Compound & Space group & Functional & Result \\
\hline
monoclinic AlV₂As₃ & P2₁ & r²SCAN+rVV10 & largest atomic moment 1.96 μB; magnetisation 0.00 T; size of the spin polarisation at Fermi level 0.00 %; lead of parallel spins over the best other order -63 meV per magnetic atom \\
cubic Rh₂MnS₄ & Fd3̄m & r²SCAN+rVV10 & net moment 0.00 μB/atom \\